Calculated properties

the In0.3125Al0.125Ga0.5625P/GaAs heterojunction, pseudomorphic on GaAs(001) was studied in HSE06 with spin–orbit coupling, where its CBO (GaAs relative to In0.3125Al0.125Ga0.5625P) equals -0.266 eV, its VBO (In0.3125Al0.125Ga0.5625P relative to GaAs) equals -0.453 eV, its theoretical band gap Eg of In0.3125Al0.125Ga0.5625P equals 2.023 eV and its theoretical band gap Eg of GaAs equals 1.304 eV.